formula & symmetry & system & theory & remark & result \\
\hline
purple plague (AuAl2) & - & Li_Al, sublattice concentration 1/32 & LDA & doubtful & electronic DOS in a window of about ±0.4 eV centered on the Fermi energy 0.351 states/eV per atom \\
Ni4PdFe4Mn & P4mm, No. 99 & Co_Ni (site 3 of 4), x_Co = 12.5% & r²SCAN & - & electronic DOS in a window of about ±0.4 eV centered on the Fermi energy 0.652 states/eV per atom; degree of spin polarisation around E_F -56.23 %; net spin magnetisation per cell 37.3 μB; maximum local spin moment 3.713 μB \\
(010) Ir2Ta surface & Cmmm, No. 65 & film 18.0 angstroms in thickness & MACE-MPA-0 (machine-learned potential) & - & γ_surf 2.9 J m-2 \\
RuV7 & Im-3m, No. 229 & Mn_V (next to 8 V), sublattice concentration 1/28 & PBEsol & - & electronic DOS in a window of about ±0.4 eV centered on the Fermi energy 1.183 states/eV per atom \\